{"formula": "Ta2CSb2", "sg": "#166", "xc": "HISS", "electronic DOS in a window of about ±0.2 eV centered on the Fermi energy [states/eV per atom]": 0.343}
{"formula": "Mn2FeB2(101) surface", "sg": "#127", "case": "film thickness 5.1 Å", "xc": "DFT-HSE06", "electronic DOS in a window of about ±0.2 eV centered on the Fermi energy [states/eV per atom]": 0.236, "spin polarization near the Fermi level [%]": 6.53, "largest local spin magnetic moment μ_spin [Bohr magnetons]": 3.646}
{"formula": "ZrPo(10-10) surface", "sg": "#194", "case": "film thickness 16.3 Å", "xc": "HSE03", "electronic DOS in a window of about ±0.2 eV centered on the Fermi energy [states/eV per atom]": 0.540}
{"formula": "Sb3Te2(10-11) surface", "sg": "#166", "case": "film thickness 10.9 Å", "xc": "HSE12", "electronic DOS in a window of about ±0.2 eV centered on the Fermi energy [states/eV per atom]": 0.175}
{"formula": "NbRh", "sg": "#11", "xc": "DFT (LDA)", "electronic DOS in a window of about ±0.2 eV centered on the Fermi energy [states/eV per atom]": 0.757, "Fermi velocity averaged over the Fermi surface [10⁵ m/s]": 4.508}
{"formula": "Co2PtNi2(110) surface", "sg": "#139", "case": "film thickness 3.6 Å", "xc": "DFT-r2SCAN", "remark": "doubtful", "electronic DOS in a window of about ±0.2 eV centered on the Fermi energy [states/eV per atom]": 0.988}
{"formula": "Mg8Bi(110) surface", "sg": "#139", "case": "film thickness 13.7 Å", "xc": "r2SCAN+D3(BJ)", "electronic DOS in a window of about ±0.2 eV centered on the Fermi energy [states/eV per atom]": 0.462}
{"formula": "AuCuIn(110) surface", "sg": "#107", "case": "film thickness 9.6 Å", "xc": "SCAN", "remark": "doubtful", "electronic DOS in a window of about ±0.2 eV centered on the Fermi energy [states/eV per atom]": 0.296}
{"formula": "VW2Si6(001) surface", "sg": "#21", "case": "film thickness 6.4 Å", "xc": "HISS", "electronic DOS in a window of about ±0.2 eV centered on the Fermi energy [states/eV per atom]": 0.286}
{"formula": "Mg6RhBi2(10-10) surface", "sg": "#189", "case": "film thickness 14.0 Å", "xc": "r2SCAN+SOC", "electronic DOS in a window of about ±0.2 eV centered on the Fermi energy [states/eV per atom]": 0.222}
{"formula": "RuCu5", "sg": "C2/m", "case": "(100) surface, 3.8 Å film", "xc": "optB88-vdW", "electronic DOS in a window of about ±0.2 eV centered on the Fermi energy [states/eV per atom]": 0.849}
{"formula": "Pd2In3(11-20) surface", "sg": "#164", "case": "film thickness 9.1 Å", "xc": "DFT-HSE06", "electronic DOS in a window of about ±0.2 eV centered on the Fermi energy [states/eV per atom]": 0.302}